Q: What does r²SCAN give for Al2CaY5 in I4/mmm?
A: The total magnetic moment per atom is 0.25 μ_B/atom.

Task: estimate the GGA-PBEsol result for Zr5In2B8 in P-6m2.
Answer: total magnetic moment per atom 0.00 μ_B/atom

Task: estimate the r²SCAN result for O8Sn3Ti in Pmm2.
Answer: total magnetic moment per atom 0.00 μ_B/atom

Task: estimate the r²SCAN+rVV10 result for HfBr3 (hafnium tribromide) in P6_3/mcm.
Answer: total magnetic moment per atom 0.00 μ_B/atom